| crystal | system | theory | remark | result |
|---|---|---|---|---|
| methyl-terminated OSG (SiCOH) with Me/Si = 1.0 (Si$_{22}$C$_{22}$O$_{33}$H$_{66}$ cell) | one HF molecule | transition-state theory on PBE0-D3(BJ) on r2SCAN+rVV10 geometries | not checked against measurements; the glass is a bond-switching model; uncertain by an order of magnitude or more; a real film may be far more permeable; in some cells a lower path may be missing, or one of the path's saddles is unconfirmed, so the barrier may be too low, or the top is approximate, as no saddle converged | 5-cell median of log₁₀ permeability at 200 °C in the dilute limit, with permeability in mol·m/(m²·s·Pa) -14.1; 5-cell median of log₁₀ permeability at 400 °C in the dilute limit, with permeability in mol·m/(m²·s·Pa) -14.3 |
| densified vitreous SiO$_{2}$ | one CH4 molecule, at one cell's bottleneck, in a ring of 7 Si and 7 O atoms, centred 1.84 Å from the nearest atom of the undisturbed glass, closest contact H to O 1.99 Å | transition-state theory on r2SCAN+rVV10 | not checked against measurements; the glass is a bond-switching model; uncertain by an order of magnitude or more; a real film may be far more permeable | log10 P at 25 °C for that cell (dilute-gas permeability P in mol/(m·s·Pa)) -76.7; log10 P at 200 °C for that cell (dilute-gas permeability P in mol/(m·s·Pa)) -54.3; log10 P at 400 °C for that cell (dilute-gas permeability P in mol/(m·s·Pa)) -42.9; log10 P at 900 °C for that cell (dilute-gas permeability P in mol/(m·s·Pa)) -31.3 |
| amorphous Si$_{44}$O$_{66}$ cell representing SiOₓ at x = 1.5 | one H2O molecule, at one cell's bottleneck, in a ring of 7 Si and 6 O atoms, centred 1.92 Å from the nearest atom of the undisturbed glass, closest contact H to O 1.60 Å | transition-state theory on r2SCAN+rVV10 | not checked against measurements; the glass is a bond-switching model; may hold only below about 10^2 Pa; uncertain by an order of magnitude or more; a real film may be far more permeable | log10 P at 25 °C for that cell (dilute-gas permeability P in mol/(m·s·Pa)) -21.1 |
| a-Al$_{2}$O$_{3}$ | one H2 molecule | transition-state theory on PBE0-D3(BJ) on r2SCAN+rVV10 geometries | not checked against measurements; a learned potential made the glass; uncertain by an order of magnitude or more; a real film may be far more permeable | 5-cell median of log₁₀ permeability at 25 °C in the dilute limit, with permeability in mol·m/(m²·s·Pa) -49.0; 5-cell median of log₁₀ permeability at 200 °C in the dilute limit, with permeability in mol·m/(m²·s·Pa) -36.0; 5-cell median of log₁₀ permeability at 400 °C in the dilute limit, with permeability in mol·m/(m²·s·Pa) -29.4 |
| organosilicate glass (SiCOH) with CH3/Si = 1/3 (Si$_{30}$C$_{10}$O$_{55}$H$_{30}$ model) | one N2 molecule, at one cell's bottleneck, centred 0.53 Å from the nearest atom of the undisturbed glass, closest contact N to H 2.46 Å | transition-state theory on r2SCAN+rVV10 | not checked against measurements; the glass is a bond-switching model; uncertain by an order of magnitude or more; a real film may be far more permeable | log10 P at 25 °C for that cell (dilute-gas permeability P in mol/(m·s·Pa)) -24.9; log10 P at 200 °C for that cell (dilute-gas permeability P in mol/(m·s·Pa)) -21.1; log10 P at 400 °C for that cell (dilute-gas permeability P in mol/(m·s·Pa)) -19.1 |
| BPSG with an atomic ratio B:P:Si = 3:2:14 (modeled as Si$_{28}$B$_{6}$P$_{4}$O$_{75}$) | one NH3 molecule | transition-state theory on r2SCAN on r2SCAN+rVV10 geometries | not checked against measurements; the glass is a bond-switching model; uncertain by an order of magnitude or more; a real film may be far more permeable; in some cells a lower path may be missing, or the barrier is only a lower bound for its path | 5-cell median of log₁₀ permeability at 200 °C in the dilute limit, with permeability in mol·m/(m²·s·Pa) -22.9; 5-cell median of log₁₀ permeability at 400 °C in the dilute limit, with permeability in mol·m/(m²·s·Pa) -20.6; 5-cell median of log₁₀ permeability at 900 °C in the dilute limit, with permeability in mol·m/(m²·s·Pa) -18.1 |
| organosilicate glass (SiCOH) with CH2 as a quarter of its bridges (modelled as Si32C16O48H32) | one Cl2 molecule | transition-state theory on r2SCAN+rVV10 | not checked against measurements; the glass is a bond-switching model; for the intact gas, which may also react with the glass; may be too low, as a cell with no path isn't counted; uncertain by an order of magnitude or more; a real film may be far more permeable; in some cells one of the path's saddles is unconfirmed, so the barrier may be too low | 2-cell median of log₁₀ permeability at 200 °C in the dilute limit, with permeability in mol·m/(m²·s·Pa) -41.3; 2-cell median of log₁₀ permeability at 400 °C in the dilute limit, with permeability in mol·m/(m²·s·Pa) -33.7 |
| FSG (SiOF) with 7 at.% F (modeled as Si$_{36}$F$_{8}$O$_{68}$) | one NH3 molecule, at one cell's bottleneck, in a ring of 10 Si and 10 O atoms, centred 1.72 Å from the nearest atom of the undisturbed glass, closest contact N to Si 2.00 Å | transition-state theory on r2SCAN+rVV10 | not checked against measurements; the glass is a bond-switching model; uncertain by an order of magnitude or more; a real film may be far more permeable | log10 P at 200 °C for that cell (dilute-gas permeability P in mol/(m·s·Pa)) -19.5; log10 P at 400 °C for that cell (dilute-gas permeability P in mol/(m·s·Pa)) -18.4; log10 P at 900 °C for that cell (dilute-gas permeability P in mol/(m·s·Pa)) -17.2 |